First-principles data

1. HfGd2O5 (#62): r²SCAN dNN(Hf–O) 1.94 Å, dNN(Gd–O) 2.33 Å
2. BiScO3 (R3c): r²SCAN effective mass of conduction electrons within the a–b plane 0.71 m_e, electron effective mass along the c axis 0.61 m_e